DFT results

Compound; Symmetry; Theory; Calculated excess of the least direct gap over the band gap by G0W0 with spin-orbit coupling [eV]
LiGeTe₂; No. 2; G0W0 from r2SCAN (with r2SCAN's spin-orbit coupling added); 0.28